{"formula": "Ti16O31", "sg": "No. 38", "xc": "r2SCAN+U", "average volume per atom [A^3/atom]": 10.8}
{"formula": "Ni3Cd2O8", "sg": "No. 12", "case": "temperature: 600, bands: hse06, carriers: holes, doping: 19", "xc": "r2SCAN's bands fitted to HSE06's (with spin-orbit coupling)", "HSE06 band gap of the underlying bands, including spin–orbit coupling [eV]": 2.14}
{"formula": "GaSiPN4", "sg": "No. 24", "case": "(121) face", "xc": "r2SCAN meta-GGA", "remark": "may be polar", "γ_surf [J m⁻²]": 2.51}
{"formula": "Ge2W2Mo3N4Te6S2", "sg": "No. 143", "xc": "r2SCAN with the gap of HSE06, with independent particles", "max. principal RI (λ = 1550 nm)": 3.62}
{"formula": "K2Cu3Se3", "sg": "C2/m", "xc": "r2SCAN+rVV10", "calculated band gap E_g [eV]": 0.00}
{"formula": "TiLiO2", "sg": "No. 227", "xc": "r2SCAN, harmonic", "highest zone-centre mode frequency from r²SCAN, neglecting LO–TO splitting [1/cm]": 607, "largest imaginary phonon frequency (r2SCAN, given as negative, 0 if none) [1/cm]": -177, "r2SCAN frequency of the lowest optical mode at Γ (negative values denote imaginary frequencies) [1/cm]": 59, "maximum phonon frequency (r2SCAN) [1/cm]": 647, "lowest r2SCAN vibrational frequency among modes that double the unit cell (negative for an imaginary mode) [1/cm]": -177}
{"formula": "Cd3Ge3Mo2O12", "sg": "No. 230", "xc": "r2SCAN+U", "modulus of rigidity (G) [GPa]": 47, "Young's modulus [GPa]": 127}
{"formula": "Pb2BaF6", "sg": "No. 164", "xc": "r2SCAN+rVV10", "heat of formation [eV/atom]": -3.13}
{"formula": "Ni5HfO10B2", "sg": "No. 62", "xc": "r2SCAN+U", "density ρ [g/cc]": 6.17, "energy relative to the most stable decomposition products [meV atom⁻¹]": 2}
{"formula": "Ta2W3Ge2Si8", "sg": "I4/mmm", "case": "(001) surface", "xc": "r2SCAN+rVV10", "work function Φ [eV]": 4.53}
{"formula": "WSr3O6", "sg": "No. 15", "xc": "Boltzmann equation in r2SCAN+U", "mode-averaged phonon linewidth normalized by frequency at 300 K in r2SCAN with a Hubbard U correction [%]": 8.3}
{"formula": "K2LiVO4", "sg": "P212121", "xc": "GGA-PBEsol", "modulus of rigidity (G) [GPa]": 11, "Young's modulus [GPa]": 31}
{"formula": "Cs4Rb4Au7Br", "sg": "P-43m", "case": "carriers: holes", "xc": "PBEsol, with HSE06's band energies", "hole mobility along the highest-mobility axis (full matrix elements) [cm2/V·s]": 91, "product of the hole mobility and the 3/2 power of the relative DOS effective mass [cm2/V·s]": 11, "τ_m (holes) [fs]": 14, "thermopower magnitude at a hole density of 10¹⁸ cm⁻³ from the same model [μV/K]": 320, "acoustic-phonon contribution to the hole resistivity, to the nearest 5% [%]": 0.00, "hole DOS effective mass from the HSE06 band structure [m₀]": 0.25}
{"formula": "beta-brass (CuZn)", "sg": "Pm-3m", "xc": "r2SCAN, quasi-harmonic to first order", "mean linear thermal expansion coefficient at 300 K from r2SCAN [10⁻⁶/K]": 18.7, "thermodynamic Gruneisen parameter γ_th at T = 300 K from the r2SCAN meta-GGA": 2.31, "r2SCAN thermal pressure coefficient at 300 K [MPa/K]": 7.35}
{"formula": "CdIn2GeN4", "sg": "Pmn21", "xc": "r2SCAN, harmonic", "r2SCAN frequency of the lowest optical mode at Γ (negative values denote imaginary frequencies) [1/cm]": 86, "highest zone-centre mode frequency from r²SCAN, neglecting LO–TO splitting [1/cm]": 720, "lowest r2SCAN vibrational frequency among modes that double the unit cell (negative for an imaginary mode) [1/cm]": 66, "largest imaginary phonon frequency (r2SCAN, given as negative, 0 if none) [1/cm]": 0, "maximum phonon frequency (r2SCAN) [1/cm]": 734, "r2SCAN phonon frequency averaged over all modes [1/cm]": 357}
{"formula": "TaTiO3N", "sg": "No. 14", "xc": "r2SCANh", "calculated band gap E_g [eV]": 3.27}
{"formula": "HfMnB4", "sg": "Cmmm", "case": "(221) surface", "xc": "r2SCAN meta-GGA", "γ_surf [J m⁻²]": 2.28}
{"formula": "Al2MoMgB8", "sg": "No. 191", "xc": "r2SCAN meta-GGA", "density ρ [g/cc]": 4.15, "energy relative to the most stable decomposition products [meV atom⁻¹]": 54, "E_coh per atom [eV/atom]": 5.51, "density of states at the Fermi level [per eV per atom]": 0.23}
{"formula": "TiHfScN3", "sg": "No. 44", "case": "(103) face", "xc": "r2SCAN meta-GGA", "γ_surf [J m⁻²]": 1.53}
{"formula": "BiRbO2", "sg": "No. 57", "xc": "a fit to the RPA's screening (on r2SCAN's bands)", "inverse screening length μ [Å⁻¹]": 1.25}
{"formula": "CoVB3", "sg": "No. 63", "case": "spin-orbit: if heavy", "xc": "linear response in r2SCAN", "electron-phonon coupling constant λ": 0.22}
{"formula": "Al2Zn10La", "sg": "No. 69", "xc": "r2SCAN meta-GGA", "r2SCAN square-wire resistivity ρ (w = 8 nm, T = 300 K, any SOC correction included) [μΩ·cm]": 27.5, "Drude momentum relaxation time of electrons at 300 K in r2SCAN, with any spin-orbit coupling correction included [fs]": 9.3, "Ziman resistivity ρ_e-ph at T = 77 K [μΩ·cm]": 3.96, "Drude plasma energy at the r2SCAN level, with any correction for the spin-orbit interaction [eV]": 5.01, "(1/ρ)(dρ/dT) of the phonon-limited resistivity at 300 K in r2SCAN with any SOC correction [% per K]": 0.353, "r2SCAN electrical resistivity anisotropy ratio (max/min, including any SOC correction)": 1.51}
{"formula": "Al2Si5C5N2", "sg": "No. 160", "xc": "HSE06 hybrid DFT", "calculated direct gap E_g^dir [eV]": 2.88}
{"formula": "ZrGeSi", "sg": "Cmcm", "case": "(130) surface", "xc": "r2SCAN meta-GGA", "work function Φ [eV]": 4.17}